Simulation summary

1. Ni (space group Fm-3m), interstitial I, ferromagnetic, I takes a site of Ni and pushes that atom out, under 1 bar each of HI and H2, if no compound forms: r²SCAN on rescaled RPBE geometries (remark: not checked against measurements; the lowest interstitial has a host atom off its site, which may take a high barrier to reach; in the undisturbed crystal it would dissolve less, bind to vacancies more strongly and perhaps move faster; the small cell strains the interstitial, raising its energy; this functional tends to overestimate metals' moments) log10 of the solubility in I atoms per host atom (100 °C) -110.1, log10 of the solubility in I atoms per host atom (400 °C) -62.6, log10 of the solubility in I atoms per host atom (800 °C) -40.5